Calculations on a Zn atom (bonded to 4 O; 3.65 Å from the defect) at an O vacancy (charge 0; the missing O was bonded to 3 Ga; nearest metals Ga at 2.2 Å, Ga at 2.3 Å, Ga at 2.3 Å, Zn at 2.8 Å and Ga at 3.1 Å) in amorphous mixed oxide of indium, gallium and zinc in the atomic proportions 1:4:1 with LAK on r2SCAN geometries (remark: such values missed their lab check; a learned potential made the glass; includes a lasting rearrangement of the glass) yield a quadrupole coupling C_Q of ⁶⁷Zn of -28.4 MHz.

With rev-vdW-DF2, we obtain for CH₃CH₂OH* → CH₃CHOH* + H* on Mo(110) precovered with 2.9 (CH₃)₃CN/nm² (cell cross-section 1.75 nm^2) (remark: this method missed its lab check on clean surfaces' barriers) an activation barrier from the adsorbed reactant of 0.73 eV and a reverse activation barrier from the separately adsorbed products of 1.19 eV.

Calculations on the recoil ejection of H2O from the surface of rearranged form of amorphous SiO2 with OH, then modified (added HF: 4.1 per nm²) (kick along the outward normal to the group H2O as a whole, which has no covalent bonds to the surface and whose H is outermost, 1.45 nm² cell at 0 K, one trajectory after a recoil of 1.048 eV) with r2SCAN molecular dynamics (remark: may be off, as the trajectory didn't conserve energy well; a learned potential made the glass) yield a largest displacement in the slab (as the H2O comes clear) of 1.40 Å.

Calculations on InSb (F-43m) with Be on 6.25% of the In sites (9.0×10²⁰ cm⁻³) (periodic array of neutral dopants, at the undoped r2SCAN+rVV10 lattice, no spin-orbit coupling) with HSE06 on r2SCAN geometries (remark: not checked against measurements) yield a dopant scattering potential for holes (rms matrix element times cell volume, between states 0.68 Å⁻¹ apart and 0.27 eV from the band edge) of 11 eV Å³.